First-principles data

| formula | space group | case | method | remark | result |
|---|---|---|---|---|---|
| Au9CuIn2 | P4/mmm | Au_i^× defect, vs. pure elements, 24 atoms/cell | r2SCAN+SOC | doubtful: it includes the strain energy of another functional's geometry | ΔEf 2.00 eV |
| GeSiC | I41md | (100) surface, 10.0 Å film | r2SCAN+SOC | doubtful: it includes the strain energy of another functional's geometry | γ_surf 1.24 J m-2 |
| V11Pt(001) slab | Immm | 18.7-Å-thick slab | HSE06 | - | theoretical VBM–CBM gap 0.00 eV |
| Ti4Nb3Pt2(0001) slab | P-3m1 | 8.4-Å-thick slab | LDA | - | electron work function 3.70 eV |
| CePdSb2 | P4/nmm | V_Sb^× defect (4-fold site), 32-atom host supercell | PBEsol | doubtful: the average over energy may be far from the value at the Fermi level itself, and can even change the other way | DOS near EF (about ±0.4 eV) 2.176 states/eV per atom |
| TaW8 | I4/mmm | neutral W vacancy (next to 2 Ta and 6 W), 27-atom cell | r²SCAN | doubtful | DOS near EF (about ±0.4 eV) 0.511 states/eV per atom |
| La2Se3S | Imm2 | - | N12 | - | E_mix (ref. LaSe2 and LaS2, both Immm) 31.87 meV per atom |
| Ti4Ru3Ag | Fmmm | - | PET-OMat-S (machine-learned potential) | - | bulk modulus B0 177 GPa |
| EuFe2Si2(101) slab | I4/mmm | 3.6-Å-thick slab | r²SCAN | - | electron work function 4.86 eV |
| Ca7Pd2Au2(010) slab | Imm2 | 7.6-Å-thick slab | PBEsol | - | electron work function 3.07 eV |
| Mn3Ga(10-10) slab | P63/mmc | 8.8-Å-thick slab | HSE06 | not the ground state; doubtful: it includes the strain energy of another functional's geometry | γ_surf 0.81 J m-2 |
| BaZnIn4(110) slab | Cmcm | 4.5-Å-thick slab | PET-OMAD-S (machine-learned potential) | - | γ_surf 0.56 J m-2 |
| Co3Cu | P-6m2 | - | PET-OMat-S (machine-learned potential) | - | elastic stiffness constant C44 60.40 GPa; ν (Hill average) 0.301 |
| MoNiSi(100) slab | Pnma | 11.9-Å-thick slab | HSE06 | - | electron work function 4.82 eV |
| HfIrCoIn(110) slab | F-43m | 9.0-Å-thick slab | HSEsol | doubtful: it includes the strain energy of another functional's geometry | γ_surf 2.15 J m-2 |
| InZnVF6(11-20) slab | P312 | 5.3-Å-thick slab | PBEsol+U | - | largest local spin magnetic moment μ_spin 1.876 Bohr magnetons |
| Sc4AsP2Se | P4/mmm | - | MACE-MPA-0 (machine-learned potential) | - | transverse elastic wave velocity in the polycrystal 3.995 km/s; Debye temperature from elastic constants 488.3 K |
| HfPd2Au6 | - | (100) film, about 12 Å thick (on the ordered crystal's own axes), with Cu for the outermost Au | r²SCAN | - | DOS near EF (about ±0.2 eV) 0.398 states/eV per atom |
| CdSiSb2 | - | (110) film, thickness ≈ 9 Å, indices referred to the ordered cell | SG4 | - | theoretical VBM–CBM gap 0.21 eV |
| Sc3PtC | Imma | V_Pt^× defect, vs. pure elements, 30 atoms/cell | PET-OMAD-S (machine-learned potential) | - | ΔEf 2.72 eV |
| La6PS5 | C2/m | - | r²SCAN | - | mean atomic volume 25.9 Å3/atom |
| RuRhCo(100) slab | I4mm | 9.2-Å-thick slab | PBEsol | - | electron work function 4.67 eV |
| Zn2AlNO2(100) slab | Cmc21 | 9.5-Å-thick slab | N12-SX | - | theoretical direct band gap 3.644 eV |
| ScNi2Cu4 | I4/mmm | Ta substituting for Sc, 1 in 4 | r²SCAN | - | a 6.086 Å; unit cell dimension c 4.694 Å; doped-site bond distance d_avg, averaged over the 20 nearest neighbours 2.969 Å; volumetric strain based on volume per atom -1.020 % |
| Mg2SnSiN4 | P21 | V_N^× defect (site 1 of 4), 32-atom host supercell | mBEEF | - | cell spin magnetic moment 1 Bohr magnetons; largest local spin magnetic moment μ_spin 0.170 Bohr magnetons |
| InGa3Al4P8 | R3m | Ge_Al defect (site 2 of 4), site fraction 1/12 | r²SCAN | doubtful | cell spin magnetic moment 0.250 Bohr magnetons; largest local spin magnetic moment μ_spin 0.041 Bohr magnetons |
| Ga6N2PAs3 | P1 | O_N defect (site 2 of 2), site fraction 1/4 | r²SCAN | - | a 3.822 Å; cell length b 6.414 Å; unit cell dimension c 9.769 Å; doped-site bond distance d_avg, averaged over the 4 nearest neighbours 2.249 Å; volumetric strain based on volume per atom 2.296 % |
| MgCu3Ga2 | P63/mmc | (10-10) surface, 10.8 Å film | HSE06 | - | theoretical VBM–CBM gap 0.00 eV |
| Ca2MgPt4Si3 | P-4m2 | - | r²SCAN | - | a 4.206 Å; unit cell dimension c 10.17 Å |
| YMnGe(100) slab | P4/nmm | 11.8-Å-thick slab | r²SCAN | - | DOS near EF (about ±0.2 eV) 0.490 states/eV per atom; near-EF spin polarization -32.62 %; largest local spin magnetic moment μ_spin 3.982 Bohr magnetons |
| Rh5CoAl4 | - | (110) film, approximately 8 Å thick, with Ni on the outermost Al sites | r²SCAN | - | DOS near EF (about ±0.2 eV) 0.651 states/eV per atom; near-EF spin polarization -60.22 %; largest local spin magnetic moment μ_spin 2.408 Bohr magnetons |
| BaScAu | P4/nmm | (100) surface, 7.2 Å film | HSE06 | - | electron work function 2.52 eV |